Crystal  Symmetry  System  Method  Remark  Result
MoNCl3  P-1  neutral N vacancy (site 2 of 2), 40-atom cell  rVV10  -  total spin moment m$_s$ of the cell 3 μ_B
Al$_2$GaAs$_3$  No. 186  substitutional Ge impurity at the As site (next to 4 Al), 1 in every 24 substituted  r²SCAN+D3(BJ)-ATM  doubtful: the moment doesn't fit the electron count, so bands are partly filled on this k-mesh  total spin moment m$_s$ of the cell 0.555 μ_B; maximum local spin moment 0.115 μ_B
open-framework elemental silicon (Si24)  No. 63  Se substitutional (site 1 of 3), 1 in every 36 substituted  SOGGA  doubtful  total spin moment m$_s$ of the cell 0.464 μ_B; maximum local spin moment 0.033 μ_B
Ti2NiZn5  I4/mmm  neutral Ni-on-Ti antisite, 32-atom cell  DFT (PBEsol)  doubtful: two programs disagree under PBEsol  total spin moment m$_s$ of the cell 1.004 μ_B; maximum local spin moment 0.489 μ_B